La2PdTe (R-3m) | PET-OMat-S (machine-learned potential) | G_Hill: 16.42 GPa | VRH Young's modulus: 44.34 GPa | C11: 67.01 GPa | C12: 35.24 GPa | C13: 40.52 GPa | C33: 82.17 GPa
ZrIrP (F-43m) | DFT-PBEsol | G_Hill: 61.68 GPa | VRH Young's modulus: 166.4 GPa | C11: 253.0 GPa | C12: 149.3 GPa | C44: 69.25 GPa
CdHgZn3S5 (Imm2) | Stillinger-Weber (force field) | G_Hill: 26.35 GPa | VRH Young's modulus: 70.87 GPa | Poisson's ratio (Voigt–Reuss–Hill average): 0.345 | vL (polycrystal): 4.664 km/s | polycrystalline transverse sound velocity: 2.270 km/s | Debye temperature ΘD from the average sound velocity: 272.1 K
Sr3CaN4H2 (P1) | PET-OMat-S (machine-learned potential) | G_Hill: 23.25 GPa | VRH Young's modulus: 59.16 GPa | max. Γ phonon freq. (computed cell): 1245 1/cm | enthalpy of mixing ΔH_mix from the C2/c end members Sr2N2H and Ca2N2H: 6.844 meV per atom | Poisson's ratio (Voigt–Reuss–Hill average): 0.272 | vL (polycrystal): 4.644 km/s
MoW3Ir2Ni2 (Fmm2) | MACE-MPA-0 (machine-learned potential) | G_Hill: 122.7 GPa | VRH Young's modulus: 324.7 GPa | max. Γ phonon freq. (computed cell): 189.0 1/cm | enthalpy of mixing ΔH_mix from the Pmmm end members Mo2IrNi and W2IrNi: -1.289 meV per atom | Poisson's ratio (Voigt–Reuss–Hill average): 0.323 | vL (polycrystal): 5.284 km/s
NbTiSi2 (Amm2) | PET-MAD-S 1.6 (machine-learned potential) | G_Hill: 103.9 GPa | VRH Young's modulus: 257.8 GPa | Poisson's ratio (Voigt–Reuss–Hill average): 0.241 | vL (polycrystal): 7.463 km/s | polycrystalline transverse sound velocity: 4.361 km/s | Debye temperature ΘD from the average sound velocity: 584.2 K
Mo2Zn (P-3m1) | SevenNet-l3i5 (machine-learned potential) | G_Hill: 35.82 GPa | VRH Young's modulus: 100.8 GPa | C11: 228.6 GPa | C12: 135.5 GPa | C13: 156.9 GPa | C33: 293.0 GPa
La2Au (P-3m1) | PET-OMat-S (machine-learned potential) | G_Hill: 10.79 GPa | VRH Young's modulus: 29.26 GPa | C11: 45.44 GPa | C12: 18.70 GPa | C13: 29.26 GPa | C33: 75.78 GPa
MnPd5 (P-62m) | PET-OMat-S (machine-learned potential) (remark: not the ground state) | G_Hill: 49.64 GPa | VRH Young's modulus: 134.5 GPa | C11: 225.9 GPa | C12: 134.5 GPa | C13: 104.7 GPa | C33: 248.5 GPa
Nb4Ni (C2/m) | MACE-MPA-0 (machine-learned potential) | G_Hill: 38.85 GPa | VRH Young's modulus: 108.8 GPa | Poisson's ratio (Voigt–Reuss–Hill average): 0.400 | vL (polycrystal): 5.251 km/s | polycrystalline transverse sound velocity: 2.141 km/s | Debye temperature ΘD from the average sound velocity: 281.4 K
RbNaMg2P2 (P4mm) | PET-MAD-S 1.6 (machine-learned potential) | G_Hill: 18.41 GPa | VRH Young's modulus: 44.26 GPa | C11: 80.05 GPa | C12: 3.01 GPa | C13: 13.95 GPa | C33: 25.51 GPa
Mo2SSe2Te (R3m) | MACE-MPA-0+D3(BJ) (machine-learned potential) | G_Hill: 28.99 GPa | VRH Young's modulus: 74.66 GPa | C11: 171.3 GPa | C12: 35.40 GPa | C13: 27.34 GPa | C33: 63.72 GPa
Mo4SnPb3O16 (R3) | PET-OMAD-S (machine-learned potential) | G_Hill: 14.98 GPa | VRH Young's modulus: 37.10 GPa | max. Γ phonon freq. (computed cell): 898.8 1/cm | enthalpy of mixing ΔH_mix from the P213 end members MoSnO4 and MoPbO4: -0.982 meV per atom | Poisson's ratio (Voigt–Reuss–Hill average): 0.238 | vL (polycrystal): 2.727 km/s
Ga4Al2P5Sb (P3m1) | PET-OMat-S (machine-learned potential) | G_Hill: 40.11 GPa | VRH Young's modulus: 100.7 GPa | C11: 121.4 GPa | C12: 45.22 GPa | C13: 32.70 GPa | C33: 154.1 GPa
TiVN (P4/nmm) | PET-OMat-S (machine-learned potential) | G_Hill: 112.5 GPa | VRH Young's modulus: 286.9 GPa | C11: 338.1 GPa | C12: 151.6 GPa | C13: 137.5 GPa | C33: 379.3 GPa
Hf2ZrRh (P4/mmm) | SevenNet-0 (machine-learned potential) | G_Hill: 7.71 GPa | VRH Young's modulus: 22.62 GPa | C11: 143.6 GPa | C12: 122.5 GPa | C13: 103.3 GPa | C33: 108.0 GPa
MgLa4Cu (P4/mmm) | DFT-PBEsol | G_Hill: 15.52 GPa | VRH Young's modulus: 39.74 GPa | C11: 55.34 GPa | C12: 22.87 GPa | C13: 25.49 GPa | C33: 29.04 GPa
GaNbO4 (I-4m2) | MACE-MPA-0+D3(BJ) (machine-learned potential) | G_Hill: 46.27 GPa | VRH Young's modulus: 127.3 GPa | C11: 279.2 GPa | C12: 146.5 GPa | C13: 133.3 GPa | C33: 193.4 GPa
BaHfN2 (P4/nmm) | DFT (r2SCAN) | G_Hill: 45.30 GPa | VRH Young's modulus: 120.0 GPa | C11: 177.6 GPa | C12: 127.8 GPa | C13: 76.13 GPa
Zn6SSe2Te3 (P3m1) | Stillinger-Weber (force field) | G_Hill: 33.63 GPa | VRH Young's modulus: 88.90 GPa | C11: 146.1 GPa | C12: 71.23 GPa | C13: 51.63 GPa | C33: 117.3 GPa
HfZrV2Si2 (I4mm) | PET-MAD-S 1.6 (machine-learned potential) | G_Hill: 72.18 GPa | VRH Young's modulus: 185.3 GPa | C11: 186.6 GPa | C12: 151.6 GPa | C13: 82.95 GPa | C33: 277.3 GPa
Rb3Na2I5 (Immm) | HISS | G_Hill: 5.99 GPa | VRH Young's modulus: 15.51 GPa | max. Γ phonon freq. (computed cell): 166.8 1/cm | Poisson's ratio (Voigt–Reuss–Hill average): 0.293 | vL (polycrystal): 2.346 km/s | polycrystalline transverse sound velocity: 1.269 km/s
Ra4AsP3H4 (R3m) | PET-MAD-S 1.6 (machine-learned potential) | G_Hill: 10.43 GPa | VRH Young's modulus: 28.14 GPa | C11: 44.84 GPa | C12: 29.73 GPa | C13: 25.40 GPa | C33: 34.92 GPa
Cd5S2Se2Te (Imm2) | Stillinger-Weber (force field) | G_Hill: 30.59 GPa | VRH Young's modulus: 76.99 GPa | Poisson's ratio (Voigt–Reuss–Hill average): 0.259 | vL (polycrystal): 4.141 km/s | polycrystalline transverse sound velocity: 2.363 km/s | Debye temperature ΘD from the average sound velocity: 258.6 K